Within harmonic transition-state theory on r2SCAN+rVV10//rev-vdW-DF2, the reaction MoF2* → MoF* + F* on Mo(110) precovered with 3.6 F per nm² (1.12 nm² cell) (remark: the same calculation in rev-vdW-DF2 missed its lab check on clean surfaces' barriers) is found to have a log10 k_fwd (s⁻¹) at 200 °C of 2.6, a log10 k_fwd (s⁻¹) at 300 °C of 4.5, a log10 k_fwd (s⁻¹) at 400 °C of 5.8 and a log10 of the reverse rate coefficient in s⁻¹ per surface site at 300 °C, for unit coverages of the reacting species of 5.8.